Calculated properties

Calculations on the YRh2Sn(100) surface (I4/mmm) (4.5 Å thick film) with LDA yield an E_vac − EF of 3.78 eV.
Calculations on Ga on the Al site (next to 8 Ag and 4 Al) in Ag5Al3 (P-4m2) (substitution level 1/12) with r²SCAN yield a DOS near EF (about ±0.4 eV) of 0.257 states/eV per atom.
Calculations on TiRhCu (I4mm) with GGA-PBEsol yield a DOS near EF (about ±0.2 eV) of 0.491 states/eV per atom and a Fermi-surface average of vF of 2.862 10⁵ m/s.
Calculations on MgY3Ir2RhZn2 (Amm2) with PET-MAD-S 1.6 (machine-learned potential) yield a min. optical phonon freq. at Γ (imag. as negative) of 77.36 cm^-1.